Formula; System; Functional; CQ(⁶⁹Ga) [MHz]; Local spin population from Voronoi analysis [electrons]
wurtzite GaN; (As_N + Mn_Ga) complex, charge +2, spin 1, about C3v symmetry, nucleus: Ga with 4 N at 1.91 to 2.01 Å, 2.91 Å from the atom with the most spin, mean of 3 alike; DD-PBE0 on HSE06 geometries; 27.5; 0.008